Computed values

crystal & space group & case & method & remark & result & measured \\
\hline
Li₂SiS₃ & Imm2, no. 44 & - & HSE06 & - & volume 19.2 Å³/atom & - \\
silver mercury tin telluride (Ag₂HgSnTe₄) & I4̄, no. 82 & - & r²SCAN's bands fitted to HSE06's (with spin-orbit coupling) & - & bandgap of the input band structure (HSE06 with spin-orbit coupling, negative if the bands overlap) 0.29 eV & - \\
Nb-W compound Nb₃W & P4/mmm, no. 123 & (111) face & r²SCAN & - & surface energy γ 2.61 J/m2 & - \\
Ac₂O₂Te & I4/mmm, no. 139 & - & r²SCAN & - & r2SCAN high-frequency relative permittivity 5.64 & - \\
potassium aluminum oxide (KAl₁₁O₁₇) & P6₃/mmc, no. 194 & - & r²SCAN, of the electrons alone, at long wavelengths & - & double refraction 0.030; RI 1.646 & refractive index = 1.642 (beta alumina, at 589 nm, along c) \\
Mo₃O₃N & P6₃/m, no. 176 & - & r²SCAN & - & ρ 6.87 g/cm3; energy relative to competing phases 152 meV atom⁻¹; cohesive energy (E_coh) 5.68 eV atom⁻¹; N(EF) 0.49 per eV per atom & - \\
sodium magnesium silicide (Na₂MgSi) & P6₃/mmc, no. 194 & temperature: 300 & r²SCAN+rVV10 & - & r2SCAN Boltzmann-transport lattice thermal conductivity κl along the best-conducting direction at room temperature 3.18 W/m·K; lattice contribution to the thermal conductivity at room temperature (directional average, single isotope per element, r2SCAN + BTE) 2.90 W/m·K; relative weight of four-phonon processes in the scattering of heat-conducting phonons at room temperature (r2SCAN Boltzmann transport) 8.3 %; phonon mean free path at 50% cumulative lattice thermal conductivity at room temperature (BTE, r2SCAN) 15.4 nm; lattice thermal conductivity along the a axis at room temperature from the Boltzmann transport equation with r2SCAN 3.18 W/m·K; κ_lat,b (300 K, BTE, r2SCAN) 3.18 W/m·K & - \\
BiInKSb₂P & Pnma, no. 62 & - & r²SCAN & - & ρ 5.36 g/cm3; cohesive energy (E_coh) 2.64 eV atom⁻¹ & - \\
yttrium magnesium aluminum boride (YMgAlB₆) & Pmma, no. 51 & - & r²SCAN & - & bulk modulus B0 177 GPa & - \\
PbSn2GeTe4 & Pm & (111) surface & r²SCAN+rVV10 & perhaps lowered by a distortion & surface energy γ 0.37 J/m2 & - \\
palladium platinum sulfide (PdPt₂S₃) & Pmmm, no. 47 & - & r²SCAN & - & modulus of elasticity in shear 30 GPa; modulus of elasticity in tension 85 GPa & - \\
lithium lanthanum oxide (LiLa₂O₃) & Immm, no. 71 & - & r²SCAN & - & modulus of elasticity in shear 70 GPa; modulus of elasticity in tension 178 GPa & - \\
Mg3Cd5SbN & P4mm & - & r²SCAN & - & ρ 6.68 g/cm3; energy relative to competing phases 37 meV atom⁻¹; cohesive energy (E_coh) 2.12 eV atom⁻¹; N(EF) 0.19 per eV per atom & - \\
hafnium aluminum carbide (Hf₅Al₆C₉) & R3̄m, no. 166 & - & r²SCAN & - & ρ 8.17 g/cm3; energy relative to competing phases 1 meV atom⁻¹; cohesive energy (E_coh) 6.77 eV atom⁻¹; N(EF) 0.08 per eV per atom & - \\
NaSbSe₂ & R3̄m, no. 166 & - & r²SCAN & - & ε∞ 10.63; wavenumber of the lowest optical phonon at the Γ point 48 1/cm; highest Γ-point phonon frequency including LO–TO splitting 206 1/cm; average frequency of the IR-active modes 49 1/cm & - \\
CaWO4 & I41/amd & - & r²SCAN0 & - & magnetic moment 0.00 μ_B/atom & - \\
Y2AgSi3 & P-6m2 & - & r²SCAN & - & formation energy per atom -0.60 eV atom⁻¹ & - \\
SF₇B & P2₁3, no. 198 & - & r²SCAN+rVV10 & - & calculated Eg 6.11 eV & - \\
Sc₃TeS & P2₁/m, no. 11 & - & r²SCAN & - & volume 21.2 Å³/atom & - \\
V₄Sr₂KSi₂N₁₁ & P4bm, no. 100 & (110) face & r²SCAN & perhaps lowered by a distortion & surface energy γ 1.45 J/m2 & - \\
palladium sulfide (Pd₃S) & Cmcm, no. 63 & - & r²SCAN with the coupling to phonons & - & linear specific heat coefficient γel (r2SCAN, incl. any SOC correction) 2.52 mJ/(mol K²) & - \\
Nb₄Ca₂SrNaO₁₂ & Pm, no. 6 & - & r²SCAN & - & modulus of elasticity in shear 89 GPa; modulus of elasticity in tension 226 GPa & - \\
Ga₂MgSiAs₄ & I4̄2m, no. 121 & - & r²SCANh, of the electrons alone, at long wavelengths & - & double refraction 0.037; RI 3.106 & - \\
Hf2TaO2N3 & Cmcm & temperature: 300, grain: 20 & HSE06 & - & lattice thermal conductivity along the c axis at room temperature (BTE, HSE06) 17.59 W/m·K & - \\
Ga₁₂CdCs₄Sb₆P₄ & R3̄, no. 148 & - & r²SCAN & - & calculated Eg 0.08 eV & - \\
Nb3Mo2Ru2Ga2 & I4/mmm & - & PBEsol & - & modulus of elasticity in shear 84 GPa; modulus of elasticity in tension 224 GPa & - \\
wurtzite SiC & - & temperature: 300, grain: 20 & Boltzmann equation in r²SCAN & - & direction-averaged lattice contribution to the thermal conductivity at room temperature from Boltzmann transport theory at the r2SCAN level 477.40 W/m·K; lowest directional κL at room temperature (r2SCAN, phonon BTE) 428.88 W/m·K; ratio of κL in the most conductive direction to that in the least conductive at room temperature (Boltzmann transport, r²SCAN) 1.17; r2SCAN Boltzmann-equation mean phonon linewidth relative to frequency at room temperature 0.13 %; relative coherence contribution to the lattice thermal conductivity at room temperature (BTE, r2SCAN) 0.01 %; r²SCAN κl,avg at room temperature and grain size d = 20 nm 34.4 W/m·K & SiC (phase not stated): thermal conductivity = 490 W/(m K) (substrate) \\
kyanite (Al₂SiO₅) & - & - & DD-r²SCANH & - & Eg^dir − Eg (DD-r2SCANH) 0.12 eV & - \\
MnMg₄Te₄S & I4̄, no. 82 & - & HSE06 & - & calculated Eg 3.22 eV & - \\
Mg5HfO4(BO3)2 & P2/m & - & r²SCAN & - & bulk modulus B0 147 GPa & - \\
Mn3Ir & P63/mmc & - & r²SCAN & - & volume 14.1 Å³/atom & - \\
BaInO & Pmma & - & r²SCAN & - & formation energy per atom -1.77 eV atom⁻¹ & - \\